rev-vdW-DF2 gives the breakup of surface-bound (CH₃)₂NNH₂ into adsorbed N(CH₃)₂ and NH₂ fragments on the (0001) face of ruthenium already carrying 9.8 NH per square nanometer (in-plane cell area 1.02 nm²) (remark: this method missed its lab check on clean surfaces' barriers; the layer rearranges into a higher form than its reference, and a lower one may exist; any barrier to entering the layer is left out) an E_TS relative to the gas-phase reactant of 0.06 eV. r²SCAN+rVV10//rev-vdW-DF2 gives the reaction Ir(MeCp)(chd)* → Ir(chd)* + (MeCp)* on Ir(100) (chd: 1,3-cyclohexadiene) (remark: the same calculation in rev-vdW-DF2 missed its lab check) an E_TS relative to the gas-phase reactant of -4.57 eV. optB88-vdW//rev-vdW-DF2 gives the reaction HCOOH* → HCOO* + H* on Mo(110) precovered with 2.7 N(CH3)2 per nm² (1.12 nm² cell) (remark: the same calculation in rev-vdW-DF2 missed its lab check on clean surfaces' barriers; any barrier to entering the layer is left out) an E_TS relative to the gas-phase reactant of -1.18 eV. r²SCAN+rVV10//rev-vdW-DF2 predicts that the breakup of surface-bound Rh(CH₂CHCH₂)₃ into adsorbed Rh(CH₂CHCH₂)₂ and CH₂CHCH₂ fragments on the (211) face of rhodium already carrying 7.3 CO per square nanometer (in-plane cell area 1.78 nm²) (remark: the same calculation in rev-vdW-DF2 missed its lab check on clean surfaces' barriers; any barrier to entering the layer is left out; the slab's lower magnetic state isn't used) has an E_TS relative to the gas-phase reactant of -3.25 eV.